Simulation summary

* m-HfO$_2$, C replacing O, threefold-coordinated O site, -2 charge state, free-carrier scattering neglected, defect concentration 1×10²⁰ cm⁻³, directionally averaged: r2SCAN + T-matrix and Boltzmann transport (remark: this method missed its lab check on dopants that give free carriers; the defect's scattering is probably a little low; the host's anharmonic force constants fit less well than usual) lattice thermal conductivity at 300 K (with only the defect's force-constant change) 11.0 W/(m K)
* gas-phase dissociative electron attachment e⁻ + RhCp(CO)(NCMe) → Rh(CO)(NCMe)⁻ + Cp, NCMe: acetonitrile: ωB97M-V//ωB97X-D3(BJ) (remark: not checked against measurements) thermochemical threshold energy at 0 K 2.53 eV
* a free-standing (101) film of 6 cation layers cut from rutile (P42/mnm) SnO2, with 1 × (O replaced by 2 F) on each face per 27 Å² cell: one-shot HSE06 on r2SCAN+rVV10 orbitals and geometries (remark: not checked against measurements; the k-mesh can miss a band edge) ionisation energy (mean of both faces) 9.98 eV
* the reaction AlCpCl2* → AlCl2* + (Cp)* on Al/Rh-terminated RhAl(110): rev-vdW-DF2 Al-C distance in the transition state (breaking bond) 2.90 Å, magnitude of the transition state's imaginary frequency (rigid slab) 30 cm-1, net Bader charge on the adsorbate in the transition state -0.28 e, zero-point correction to the forward barrier -0.02 eV
* amorphous InGaZnO$_4$ quenched at 270 K/ps, O atom (bonded to 2 In, 1 Ga and 1 Zn; 3.56 Å from the defect) at interstitial H (charge -1; as H on metal; nearest metals Ga at 1.7 Å, Ga at 1.8 Å, Ga at 2.5 Å, In at 2.8 Å and Ga at 3.2 Å): HSE06 on r2SCAN geometries (remark: such values missed their lab check; a learned potential made the glass; usually not the lowest form at this charge; includes a lasting rearrangement of the glass) quadrupole coupling C_Q of ¹⁷O -3.42 MHz
* unsupported (101) nanosheet comprising 8 cationic layers of orthorhombic Pca21-ZrO$_2$, polarization along c, 1 OH⁻ adsorbed on the positive surface and 1 H⁺ on the negative surface per 37 Å² cell: LDA on r2SCAN+rVV10 geometries (remark: not checked against measurements) surface energy (mean of both faces, relative to the crystal and free H2O at 0 K) 1.3 J/m2, energy relative to the bulk monoclinic (P21/c) phase and free H2O at 0 K 418.2 meV per cation, energy of the crystal that it was cut from relative to the bulk monoclinic (P21/c) phase 40.1 meV per cation, energy change from the bare film (per pair of charges put on the faces, taking up H2O, negative if favorable) -3.314 eV
* amorphous indium gallium oxide with an atomic In:Ga ratio of 1:2, O atom (neighbours Ga at 1.91 Å (which has 4 O), Ga at 1.92 Å (5 O), In at 2.18 Å (6 O); 3.41 Å from the defect) at an O vacancy (charge +2; the missing O was bonded to 4 In; nearest metals In at 2.0 Å, In at 2.2 Å, In at 2.5 Å, Ga at 3.2 Å and In at 3.5 Å): r2SCAN ΔSCF (remark: not checked against measurements; a learned potential made the glass; includes a lasting rearrangement of the glass; without the cell's charged background, about 0.2 eV higher per unit of positive charge) core-level O 1s binding-energy shift (relative to its element's mean in the defect-free film) 0.92 eV
* Si$_2$Cl$_6$ on the CH$_3$O-modified NbSi$_2$(10$\bar{1}$2) slab (silicon termination, initial CH$_3$O surface density 3.9 per nm²), slab area 1.53 × 10⁻¹⁴ cm² per cell: rev-vdW-DF2 (remark: this method missed its lab check on clean surfaces; the surface itself rearranges; the layer rearranges into a higher form than its reference, and a lower one may exist; an adsorbed state may be short-lived) adsorption energy (negative if bound) -0.77 eV
* Rh cluster with 3 atoms on Ag(111), adsorbed without reacting with the surface: r2SCAN+rVV10 (remark: this method missed its lab check) energy of the heaped or upright form less the flat-lying form 1.61 eV
* gas-phase dissociative electron attachment e⁻ + GaMe2(NH2) → GaMe2 + NH2⁻: r2SCAN-D4//ωB97X-D3(BJ) (remark: not checked against measurements) thermochemical threshold energy at 0 K 3.25 eV
* (111) surface of silicon with one F atop every top-layer Si atom, etch step (*Si)3Si• + FNO(g) → (*Si)3SiF + NO(g) (the dangling bond taking F from FNO), periodic surface cell, 1.15 nm² in area: r2SCAN+rVV10 zero-point correction to the reaction energy (from the separated reactants to the separated products) 0.00 eV
* amorphous SiO$_2$ with 4.1 OH/nm², reaction O-[C3H9Si]* + Ru(EtCp)2 → O-Ru(EtCp)* + [C3H9Si]EtCp (Ru(EtCp)2 = bis(ethylcyclopentadienyl)ruthenium) at a full inhibitor layer of hexamethyldisilazane (bound by SiMe3(NHSiMe3) + H* → SiC3H9* + SiC3H11N; 2.8 per nm²), A = 1.45 nm², P = 10 Pa: transition-state theory on HSE06-D3(BJ)//r2SCAN+rVV10 (remark: not checked against measurements; from a constrained structure, not a true saddle; one patch of a glass that a learned potential made; the final products' energy is unknown; the slab has a lower form; with estimated vibrations) log10 of the net rate per site in s⁻¹, ignoring competing reactions (150 °C) -49.9, log10 of the net rate per site in s⁻¹, ignoring competing reactions (250 °C) -41.0, log10 of the net rate per site in s⁻¹, ignoring competing reactions (350 °C) -34.9